Calculations on W₃MoS₄Se₄ (#6) with PBE+D3(BJ) yield a theoretical band gap of 0.74 eV.